Computed values

Rh(CH2CHCH2)(CO)2 adsorbed on Si-terminated MnP-type RhSi(011) (axes b < a < c) precovered with 3.8 N(CH3)2 per nm² (1.58 nm² cell) was studied in r²SCAN+rVV10//rev-vdW-DF2 (remark: the same calculation in rev-vdW-DF2 missed its lab check on clean surfaces), where its adsorption energy ΔE$_{ads}$ (exothermic negative) equals -2.61 eV and its change in adsorption energy relative to the clean surface (positive = weaker binding) equals 0.54 eV.
SiMe3(NMe2) adsorbed on β-Si3N4(0001) with 6.0 Si-H and 6.0 NH per nm² (coverage 0.67 per nm², intact) was studied in ωB97M-V//r²SCAN+rVV10 (remark: not checked against measurements), where its adsorbate binding energy E$_{b}$ (more negative = stronger binding) equals -0.67 eV.
Al(iPr-amd)Cl2 adsorbed on Al/Cu-terminated η2-CuAl(001) (axes b < c < a) (iPr-amd: N,N'-diisopropylacetamidinate) was studied in r²SCAN+rVV10//rev-vdW-DF2 (remark: the same calculation in rev-vdW-DF2 missed its lab check), where its adsorption energy ΔE$_{ads}$ (exothermic negative) equals -1.83 eV and its energy of formation from Al(s), CH$_{4}$(g), NH$_{3}$(g), HCl(g) and H$_{2}$(g) equals 1.94 eV.
MeOH adsorbed on fluorinated bixbyite In2O3(111), with 10.1 F per nm² (coverage 0.56 per nm², intact) was studied in HSE06-D3//r²SCAN+rVV10 (remark: not checked against measurements; one of several forms of this termination), where its adsorbate binding energy E$_{b}$ (more negative = stronger binding) equals -1.29 eV.
Within RPBE-D3//r²SCAN+rVV10, HCOOH adsorbed on bare monoclinic HfO2(001) (coverage 0.95 per nm², intact) (remark: the surface is metastable, as it has a lower form; at best metastable, as a reacted form is lower in r2SCAN+rVV10; a bond of the surface opens) is found to have an adsorbate binding energy E$_{b}$ (more negative = stronger binding) of -1.86 eV.
HBr adsorption on GaN(10$\bar{1}$0) bearing Ga–OH and N–H terminations, one per top atom (coverage 1.01 per nm², intact) was studied in HSE06-D3//r²SCAN+rVV10 (remark: not checked against measurements; at best metastable, as a reacted form is lower in r2SCAN+rVV10), where its adsorbate binding energy E$_{b}$ (more negative = stronger binding) equals -0.33 eV.
Within r²SCAN+rVV10//rev-vdW-DF2, SiF$_{4}$ on TaSi$_{2}$(10$\bar{1}$2) with Si termination and an Cl precoverage of 3.9 per nm² (1.53 nm² cell) (remark: the same calculation in rev-vdW-DF2 missed its lab check on clean surfaces) is found to have an adsorption energy ΔE$_{ads}$ (exothermic negative) of -0.32 eV and a change in adsorption energy relative to the clean surface (positive = weaker binding) of -0.05 eV.
SiH$_{2}$I$_{2}$ adsorbate on the Co/Si-terminated CoSi(100) surface carrying 1.9 C2H5C5H4 per nm² (1.56 nm² cell) was studied in optB88-vdW//rev-vdW-DF2 (remark: the same calculation in rev-vdW-DF2 missed its lab check on clean surfaces; it may split as it lands), where its adsorption energy ΔE$_{ads}$ (exothermic negative) equals -2.36 eV.
Within RPBE-D3//r²SCAN+rVV10, Hf(NMe2)4 adsorbed on bare 4H-SiC(11-20) (coverage 0.93 per nm², intact) (remark: the same calculation in r2SCAN+rVV10 missed its lab check; partly dissociated, with a bond stretched by over 18%) is found to have an adsorbate binding energy E$_{b}$ (more negative = stronger binding) of -4.95 eV.
Within r²SCAN+rVV10, XeF$_{2}$ on a fluorinated bixbyite Y$_{2}$O$_{3}$(111) slab with 3.1 F in bridging sites per nm² (coverage 0.52 per nm², intact) (remark: not checked against measurements; at best metastable, as a reacted form is lower in r2SCAN+rVV10) is found to have an adsorbate binding energy E$_{b}$ (more negative = stronger binding) of -0.78 eV.
Within RPBE//rev-vdW-DF2, adsorbed I atom on δ-phase Ni$_{2}$Si(100) (setting b < a < c) with Ni termination and a precoverage of 5.7 Cl per nm² (1.05 nm² cell) (remark: the same calculation in rev-vdW-DF2 missed its lab check on clean surfaces) is found to have an adsorption energy ΔE$_{ads}$ (exothermic negative) of -1.91 eV and a change in adsorption energy relative to the clean surface (positive = weaker binding) of 0.62 eV.
Al(C2H5)3 adsorbed on Al-terminated θ-CuAl2(001) precovered with 2.2 Me-amd per nm² (1.83 nm² cell, Me-amd: N,N'-dimethylacetamidinate) was studied in rev-vdW-DF2 (remark: this method missed its lab check on clean surfaces; the surface itself rearranges; the layer has a lower arrangement that the search missed), where its adsorption energy ΔE$_{ads}$ (exothermic negative) equals -1.22 eV.
Within RPBE//rev-vdW-DF2, adsorbed Al(CH$_{3}$)$_{2}$F on the Al-terminated ZrAl$_{3}$(110) slab in the D0₂₃ structure (remark: the same calculation in rev-vdW-DF2 missed its lab check; some starts fell apart, so it may be short-lived) is found to have an adsorption energy ΔE$_{ads}$ (exothermic negative) of -0.78 eV and a ΔE$_{form}$ (ref. Al(s), CH$_{4}$(g), HF(g), H$_{2}$(g)) of -0.74 eV.
MeOH adsorbed on hydroxylated MgO(111), with 13.1 bridging OH per nm² (coverage 1.09 per nm², intact) was studied in HSE06-D3//r²SCAN+rVV10 (remark: not checked against measurements), where its adsorbate binding energy E$_{b}$ (more negative = stronger binding) equals -0.59 eV.
Ru(PF$_{3}$)$_{5}$ adsorbed on PF$_{3}$-precovered Ru(0001) with 1.9 PF$_{3}$ per nm² (1.59 nm² cell) was studied in r²SCAN+rVV10//rev-vdW-DF2 (remark: the same calculation in rev-vdW-DF2 missed its lab check on clean surfaces), where its adsorption energy ΔE$_{ads}$ (exothermic negative) equals -0.93 eV and its change in adsorption energy relative to the clean surface (positive = weaker binding) equals -0.15 eV.
Within HSE06-D3//r²SCAN+rVV10, Zr(NMe2)4 adsorbed on a free monolayer of WSe2 (coverage 0.66 per nm², intact) (remark: not checked against measurements) is found to have an adsorbate binding energy E$_{b}$ (more negative = stronger binding) of -1.23 eV.
Within HSE06-D3//r²SCAN+rVV10, ZnEt2 adsorbed on bare zinc-blende ZnS(110) (coverage 0.82 per nm², intact) (remark: the same calculation in r2SCAN+rVV10 missed its lab check) is found to have an adsorbate binding energy E$_{b}$ (more negative = stronger binding) of -1.14 eV.
Ti(NMe2)4 adsorbed on bare rutile SnO2(110) (coverage 0.78 per nm², intact) was studied in r²SCAN+rVV10 (remark: not checked against measurements; depends on the slab's thickness; at best metastable, as a reacted form is lower in r2SCAN+rVV10), where its adsorbate binding energy E$_{b}$ (more negative = stronger binding) equals -2.65 eV.
an adsorbed Cl atom on the Si-terminated Mo$_{3}$Si(110) surface precovered with 3.7 PF$_{3}$/nm² (1.35 nm² cell) was studied in r²SCAN+rVV10//rev-vdW-DF2 (remark: the same calculation in rev-vdW-DF2 missed its lab check on clean surfaces), where its adsorption energy ΔE$_{ads}$ (exothermic negative) equals -3.32 eV and its change in adsorption energy relative to the clean surface (positive = weaker binding) equals 0.03 eV.
Within HSE06-D3//r²SCAN+rVV10, RuO$_{4}$ adsorbed on the hydroxylated (010) surface of β-Ga$_{2}$O$_{3}$ bearing 5.8 terminal OH/nm² and 5.8 bridging OH/nm² (coverage 0.73 per nm², intact) (remark: not checked against measurements) is found to have an adsorbate binding energy E$_{b}$ (more negative = stronger binding) of -0.63 eV.
CH$_{3}$ adsorbed on the (211) surface of rhodium precovered with 1.7 hfac per nm² (1.78 nm² cell, hfac: hexafluoroacetylacetonate) was studied in optB88-vdW//rev-vdW-DF2 (remark: the same calculation in rev-vdW-DF2 missed its lab check on clean surfaces; the layer has a lower arrangement that the search missed; the search may have missed a lower arrangement of the layer), where its adsorption energy ΔE$_{ads}$ (exothermic negative) equals -2.42 eV.
aniline adsorbed on Si(100)-(2×1), with one Br on each dimer atom (coverage 0.85 per nm², intact) was studied in r²SCAN+rVV10 (remark: not checked against measurements), where its adsorbate binding energy E$_{b}$ (more negative = stronger binding) equals -0.47 eV.
Within rev-vdW-DF2, CF$_{4}$ adsorbate on the clean (100) surface of copper (coverage 0.99 per nm², intact) (remark: the same calculation in r2SCAN+rVV10 missed its lab check) is found to have an adsorbate binding energy E$_{b}$ (more negative = stronger binding) of -0.13 eV.
Within rev-vdW-DF2//r²SCAN+rVV10, EtSH adsorbed on fluorinated α-Al2O3(1-102), with 8.2 terminal F and 8.2 bridging F per nm² (coverage 0.82 per nm², intact) (remark: not checked against measurements; the surface is metastable, as it has a lower form; a bond of the surface opens) is found to have an adsorbate binding energy E$_{b}$ (more negative = stronger binding) of -0.70 eV.
NH$_{2}$ on the α-cristobalite SiO$_{2}$(101) facet with 4.9 Cl atoms per nm² (coverage 0.61 per nm², intact) was studied in HSE06-D3//r²SCAN+rVV10 (remark: not checked against measurements; at best metastable, as a reacted form is lower in r2SCAN+rVV10), where its adsorbate binding energy E$_{b}$ (more negative = stronger binding) equals -0.26 eV.
Within optB88-vdW//rev-vdW-DF2, HI on Al/Rh-terminated RhAl(110) with 4.9 preadsorbed I atoms/nm² (1.01 nm² cell) (remark: the same calculation in rev-vdW-DF2 missed its lab check on clean surfaces; an adsorbed state may be short-lived) is found to have an adsorption energy ΔE$_{ads}$ (exothermic negative) of -0.36 eV.
Within optB88-vdW//rev-vdW-DF2, Pt(CH3)2(CO)2 adsorbed on Si-terminated PtSi(011) (axes b < a < c) precovered with 17.7 Pt per nm² (1.58 nm² cell) (remark: the same calculation in rev-vdW-DF2 missed its lab check on clean surfaces; an adsorbed state may be short-lived; it may split as it lands) is found to have an adsorption energy ΔE$_{ads}$ (exothermic negative) of -2.48 eV.
Within HSE06-D3//r²SCAN+rVV10, Py adsorbed on bare GaP(110) (coverage 0.80 per nm², intact) (remark: the same calculation in r2SCAN+rVV10 missed its lab check) is found to have an adsorbate binding energy E$_{b}$ (more negative = stronger binding) of -1.51 eV.
Co(acac)3 adsorbed on Si-terminated CoSi2(111) precovered with 4.0 CH3 per nm² (1.49 nm² cell, acac: acetylacetonate) was studied in r²SCAN+rVV10//rev-vdW-DF2 (remark: the same calculation in rev-vdW-DF2 missed its lab check on clean surfaces), where its adsorption energy ΔE$_{ads}$ (exothermic negative) equals -0.83 eV.
N$_{2}$O on clean AlN(10$\bar{1}$0) (coverage 1.08 per nm², intact) was studied in ωB97M-V//r²SCAN+rVV10 (remark: not checked against measurements), where its adsorbate binding energy E$_{b}$ (more negative = stronger binding) equals -1.93 eV.
SiH2Cl2 adsorbed on Ni/Si-terminated NiSi(111) precovered with 2.6 PF3 per nm² (1.16 nm² cell) was studied in rev-vdW-DF2 (remark: this method missed its lab check on clean surfaces), where its adsorption energy ΔE$_{ads}$ (exothermic negative) equals -0.36 eV and its change in adsorption energy relative to the clean surface (positive = weaker binding) equals 0.04 eV.
Within optB88-vdW//rev-vdW-DF2, RuCl2(CO)3 adsorbed on Ru/Si-terminated CsCl-type RuSi(110) precovered with 10.3 H per nm² (0.97 nm² cell) (remark: the same calculation in rev-vdW-DF2 missed its lab check on clean surfaces) is found to have an adsorption energy ΔE$_{ads}$ (exothermic negative) of -1.91 eV and a change in adsorption energy relative to the clean surface (positive = weaker binding) of 1.18 eV.